When Au(100) on top of Ga2Te5(121) is calculated with r2SCAN+rVV10, the d_min (film–substrate) is 2.53 Å and the interface dipole barrier is 0.177 eV. We ran r2SCAN on trigonal AlNa2Si3ON5 (P3_1) and found that its mean atomic volume is 10.7 A^3/atom. When rhombohedral perovskite lanthanum aluminum oxide is calculated with r2SCAN, the reaction exothermicity with solid nickel is 0.00 eV per Ni atom and the first-step nickel uptake by weight of starting material is 0.0 %. We ran r2SCAN+rVV10 on RuO2(100) on top of ZrSiO4(100), lattice match 3 (remark: this method failed a lab check: work of separation) and found that its W_sep is 0.437 J m-2. We ran r2SCAN on rhombohedral cadmium indium tin oxide (CdInSn2O6) (R3) and found that its bulk elastic modulus is 147 GPa. When Ca(100) on top of TiAl3(001) is calculated with r2SCAN+rVV10, the W_sep is 1.85 J m-2, the d_min (film–substrate) is 3.18 Å and the contact potential is -1.51 eV. We ran r2SCAN+rVV10 on the (111) surface of rock-salt HgO (Fm-3m) and found that its surface energy is 0.50 J m-2. We ran HSE06 + SOC on the GaN/Ga0.3125Al0.6875N heterojunction on GaN(0001) and found that its conduction band lineup (Ga0.3125Al0.6875N measured from GaN) is 0.812 eV, its calculated bandgap of GaN is 3.22 eV and its calculated bandgap of Ga0.3125Al0.6875N is 4.45 eV. We ran r2SCAN+rVV10 with HSE06 band edges on Fm-3m NaCl(100) on F-43m CuI(110), fit 2 and found that its valence band lineup (NaCl measured from CuI) is -2.61 eV and its conduction band lineup (NaCl measured from CuI) is 1.52 eV. We ran r2SCAN on orthorhombic titanium phosphide (Ti3P) (Pnma) and found that its enthalpy of formation is -0.89 eV per atom. When the LiH(100)/CaHI(001) interface is calculated with r2SCAN+rVV10 with HSE06 band edges, the valence band lineup (LiH measured from CaHI) is 1.36 eV and the conduction band lineup (LiH measured from CaHI) is 1.41 eV. When Fm-3m PbSe(111) on P63mc MgTe(10-10) is calculated with r2SCAN+rVV10, the W_sep is 0.603 J m-2, the d_min (film–substrate) is 2.65 Å and the interface dipole barrier is -1.13 eV. We ran r2SCAN+rVV10 on PdSi(101) on top of CaO(100) and found that its d_min (film–substrate) is 1.75 Å and its interface dipole barrier is 2.36 eV. When In0.0625Al0.9375As/GaAs0.0625Sb0.9375 on InP(110) is calculated with HSE06 + SOC, the conduction band lineup (GaAs0.0625Sb0.9375 measured from In0.0625Al0.9375As) is -0.0859 eV, the valence band lineup (In0.0625Al0.9375As measured from GaAs0.0625Sb0.9375) is -1.28 eV, the calculated bandgap of In0.0625Al0.9375As is 1.80 eV and the calculated bandgap of GaAs0.0625Sb0.9375 is 0.428 eV. We ran r2SCAN+rVV10 on Fm-3m Pt(100) on P4/mmm TiAl(110), fit 3 and found that its W_sep is 6.38 J m-2, its d_min (film–substrate) is 2.58 Å and its contact potential is 1.59 eV. We ran r2SCAN+rVV10 on CaSb2O6(10-12) on top of ZnGeN2(010) and found that its W_sep is 1.79 J m-2, its d_min (film–substrate) is 1.87 Å and its interface dipole barrier is -0.870 eV. We ran r2SCAN+rVV10 with HSE06 band edges on the MnTiO3(01-12)/trigonal SiO2(10-10) interface and found that its valence band lineup (MnTiO3 measured from SiO2) is 2.63 eV and its conduction band lineup (MnTiO3 measured from SiO2) is -1.87 eV. We ran r2SCAN on the a-Ta2O5–4H-SiC interface (remark: a learned potential made the glass) and found that its insulator density is 6.86 g/cm^3 and its optical dielectric constant of the insulator is 3.91. When cubic ZnS(110) on top of Y6WO12(01-12) is calculated with r2SCAN+rVV10, the W_sep is 1.43 J m-2, the d_min (film–substrate) is 1.96 Å and the interface dipole barrier is 3.24 eV. We ran r2SCAN+rVV10 on NbC(100) on top of BeTe(110) (remark: this method failed a lab check: work of separation) and found that its W_sep is 0.582 J m-2. We ran r2SCAN+rVV10 on ScGe(001) on top of AlN(10-10) (remark: this method failed a lab check: work of separation) and found that its W_sep is 2.54 J m-2. When the β-Ga1.75In0.25O3/β-Al0.5In0.25Ga1.25O3 heterojunction on β-Al0.5In0.25Ga1.25O3(001) is calculated with a dielectric-dependent hybrid + SOC, the conduction band lineup (β-Al0.5In0.25Ga1.25O3 measured from β-Ga1.75In0.25O3) is 0.329 eV, the calculated bandgap of β-Ga1.75In0.25O3 is 4.83 eV and the calculated bandgap of β-Al0.5In0.25Ga1.25O3 is 5.11 eV. When Ir(111) on top of VH2(110), lattice match 3 is calculated with r2SCAN+rVV10, the W_sep is 4.00 J m-2, the d_min (film–substrate) is 1.95 Å and the contact potential is 1.64 eV. When the (130) surface of ThNi2RuBe2 (Cmmm) (no spin) is calculated with r2SCAN, the surface energy is 2.29 J m-2.